Simulation summary

Rb2AcLaS4 (space group P2/m), I_{S} defect (next to 2 Ac, 1 La and 3 Rb), site fraction 1/16
functional: r2SCAN+D4
ΔE_sub: 1.86 eV

Hf3TaFe4 (space group P4/mmm), Hf_{Fe}[0] defect (14-fold site), 32-atom host supercell
functional: DFT (r2SCAN)
remark: doubtful
average nearest-neighbor outward relaxation at the defect site: 0.057 Å
greatest distance moved by any host atom: 0.098 Å

Ba3ScTa2O9 (space group P-3m1), V_{Ta}[0] defect, 30-atom supercell, referenced to the pure elements
functional: hybrid DFT (HSE06)
remark: doubtful: it includes the strain energy of another functional's geometry
ΔEf: 13.44 eV

BaMg2S3 (space group Immm), (010) surface, 12.9 Å film
functional: TPSS
calculated direct band gap: 1.893 eV

ScPd5Ag2, thin film exposing the (100) face, film thickness ca. 8 Å, Miller indices {110} referred to the underlying tetragonal lattice
functional: DFT (PBEsol)
work function: 4.63 eV

Hf3S2SeTe3 (space group R3)
functional: mBEEF
remark: doubtful: it includes the strain energy of another functional's geometry
ΔEf: -1.23 eV atom⁻¹

NiTeO4(110) (space group Imma), d_slab = 6.4 Å
functional: DFT (PBEsol)
remark: not the ground state
surface energy: 0.30 J/m²

LiTaNb2O8 (space group P-1)
functional: DFT (PBEsol)
remark: doubtful
electron band mass: 2.11 m_0

BaPt2InSn (space group P21/m)
functional: WC
remark: doubtful: it includes the strain energy of another functional's geometry
ΔEf: -0.75 eV atom⁻¹

In2Al3P5(11-20) (space group R3m), d_slab = 4.0 Å
functional: DFT (PBEsol)
surface energy: 0.67 J/m²

InAu2Sb(11-20) (space group R-3m), d_slab = 10.4 Å
functional: hybrid DFT (HSE06)
remark: doubtful: it includes the strain energy of another functional's geometry
surface energy: 0.57 J/m²

Ti2RhC (space group R-3m)
functional: HSE12
density of electronic states g(E) within roughly 0.2 eV on either side of the Fermi level: 0.425 states/eV per atom
avg. Fermi velocity vF: 4.892 10⁵ m/s

PbBi2Po4 (space group R-3m)
functional: HISS
electron band mass: 0.07 m_0

Y2InP (space group R-3m)
functional: hybrid DFT (HSE06)
density of electronic states g(E) within roughly 0.2 eV on either side of the Fermi level: 0.368 states/eV per atom
avg. Fermi velocity vF: 6.502 10⁵ m/s

TiNbCN (space group P-6m2), N_{C}[0] defect (next to 4 Nb and 1 Ti), 36-atom host supercell
functional: DFT (r2SCAN)
density of electronic states g(E) within roughly 0.4 eV on either side of the Fermi level: 0.475 states/eV per atom

HgZn5S3Se3 (space group Pm), V_{Se}[0] defect (site 2 of 3), 24-atom host supercell
functional: hybrid DFT (HSE06)
calculated largest energy gap near the Fermi level: 1.920 eV
calculated occupied-unoccupied gap: 1.920 eV